Computed values

dehydroxylated α-quartz SiO$_{2}$(0001) with siloxane bridges, etch step (*O)SiF3 + HF(g) → *OH + SiF4(g) (HF breaking the last Si-O back bond; once the site has reacted with 3 HF), 1.44 nm² cell / HSE06-D3(BJ)//r²SCAN+rVV10 with a ωB97M-V cluster correction (remark: not checked against measurements) / adsorption energy before reaction (negative if bound): -0.25 eV / reaction energy (from the separated reactants to the separated products): -0.13 eV / reaction energy (from the separated reactants to the adsorbed products, before desorption): -0.46 eV / desorption energy of the gaseous product: 0.32 eV